{"compound": "aluminum monoxycarbide (Al2CO)", "space_group": "R3m", "system": "(11-20) surface, 9.7 Å thick", "method": "r2SCAN meta-GGA", "E_vac − E_VBM [eV]": 5.01}
{"compound": "Ni2Cu5", "space_group": "C2/m", "system": "(1 0 0) surface, 4.1 Å thick", "method": "r2SCAN meta-GGA", "work function Φ [eV]": 4.54}